[r2SCAN+rVV10] CdBeTe2 (Pna21), interstitial F: partial atomic volume of a single added F atom = 6.8 Å3, change in total magnetic moment of the cell on adding one F atom = 0.00 Bohr magnetons
[DFT-r2SCAN] K3LaO8P2 (P2_1/m, No. 11): density = 3.62 g/cm^3, energy relative to competing phases = -45 meV/atom, energy of cohesion = 5.40 eV atom⁻¹
[r2SCAN, by a search for non-collinear orders] FeGaMn4 (C2/m, No. 12): net magnetisation with non-collinear spins allowed = 0.00 μB per formula unit
[DFT-r2SCAN] Bi2Na4O5(-111) surface (P-1, No. 2): surface energy γ = 0.30 J m⁻²
[DFT-PBEsol] CaNb3O6 (Immm), compare: elements: volume V from the PBE functional revised for solids (PBEsol) = 11.96 Å³/atom, PBEsol formation enthalpy ΔHf at 0 K = -2.712 eV atom⁻¹, maximum local magnetic moment (PBEsol) = 0.00 Bohr magnetons
[r2SCANh] ZnBe15Se8S8 (Fmm2): calculated band gap = 3.48 eV
[DFT-r2SCAN] PdSiTh (I4_1md, No. 109): density = 9.49 g/cm^3, energy relative to competing phases = 11 meV/atom, energy of cohesion = 5.88 eV atom⁻¹, electronic density of states at the Fermi level N(EF) = 0.77 per eV per atom
[DFT-r2SCAN] B16Ni40P (P1, No. 1), without spin polarization: formation energy per atom = -0.26 eV atom⁻¹
[the study of a defect (r2SCAN+rVV10, against HSE06's band edges)] O4PbZr (I4_1/a, No. 88), H interstitial (H_i): defect formation energy at mid-gap under the most favorable growth conditions = 0.46 eV
[r2SCAN+rVV10] B6Nb2Sc (P6/mmm, No. 191): density = 5.85 g/cm^3, energy relative to competing phases = 1 meV/atom, energy of cohesion = 7.09 eV atom⁻¹, electronic density of states at the Fermi level N(EF) = 0.21 per eV per atom
[DFT-r2SCAN] GaOTi3 (Pm-3m, No. 221): mean atomic volume = 13.8 Å³/atom
[r2SCAN+rVV10] trigonal Bi2Br9Cs3: G = 8 GPa, Young modulus = 21 GPa
[DFT-r2SCAN] Ba6HORb2Sb5 (I4/mcm, No. 140): magnetic moment per atom = 0.00 μB per atom
[DD-RSH-CAM with spin-orbit coupling] CuS3Sb (P2_1/c, No. 14): calculated smallest vertical gap relative to the band gap Eg, both from DD-RSH-CAM = 0.08 eV
[DFT-r2SCAN] Co3SiSn2 (P1, No. 1): density = 8.69 g/cm^3, energy relative to competing phases = 272 meV/atom, energy of cohesion = 4.12 eV atom⁻¹, electronic density of states at the Fermi level N(EF) = 0.31 per eV per atom
[r2SCAN+rVV10] AgBi3 (R-3m, No. 166): density = 10.45 g/cm^3, energy relative to competing phases = 128 meV/atom, energy of cohesion = 2.57 eV atom⁻¹, electronic density of states at the Fermi level N(EF) = 0.47 per eV per atom
[r2SCAN+U+rVV10] wolframite-type MnMoO4: calculated band gap = 1.72 eV
[r2SCANh] Mg18Zn17SnSe18S18 (P3m1): mean atomic volume = 23.1 Å³/atom
[DFT-r2SCAN] Ag2In2S5Zn (C222_1, No. 20): mean atomic volume = 23.5 Å³/atom
[DFT-HSE06] Bi8MoNi8Y7 (F-43m, No. 216): calculated band gap = 0.16 eV
[r2SCAN+rVV10] C6Cl2N4S2 (P2_1/c, No. 14): mean atomic volume = 14.9 Å³/atom
[DFT-HSE06] Ba2GeP2 (P2_1/c, No. 14): calculated smallest direct gap = 1.18 eV
[DFT-r2SCAN] Lu2PdO4 (Cmce): mean atomic volume = 12.7 Å³/atom
[DFT-r2SCAN] Al11Mg17Si (Cm, No. 8): density = 2.16 g/cm^3, energy relative to competing phases = 28 meV/atom, energy of cohesion = 2.54 eV atom⁻¹, electronic density of states at the Fermi level N(EF) = 0.32 per eV per atom
[DFT-r2SCAN] Ba3InN (P4/mbm): density = 5.12 g/cm^3, energy relative to competing phases = 84 meV/atom, energy of cohesion = 3.18 eV atom⁻¹, electronic density of states at the Fermi level N(EF) = 0.49 per eV per atom
[r2SCAN+rVV10] InNb3O9 (P21/m), (10-2) surface (remark: about 0.4 eV less on a face of like energy; the crystal distorts in a learned potential): semilocal ionization energy = 7.89 eV, semi-local DFT electron affinity (EA) = 4.84 eV
[r2SCAN+rVV10] Pb(HCO2)2 (P212121): incompressibility = 41 GPa
[DFT-r2SCAN] Mg3Au2Zn (Cmmm), (111) surface: E_vac − EF = 3.91 eV
[DFT-r2SCAN] LiH (Fm-3m): magnetic moment per atom = 0.00 μB per atom
[an optimally tuned hybrid] O3Sc2 (R-3c, No. 167): calculated band gap = 6.78 eV; vs experiment: O3Sc2 (Ia-3): band gap 6.0 eV (approximate)
[r2SCAN+U] As4Co3Mg3O16 (P-1, No. 2): density = 4.61 g/cm^3, energy relative to competing phases = -4 meV/atom
[r2SCAN+rVV10] La3TiO (Pm-3m): incompressibility = 62 GPa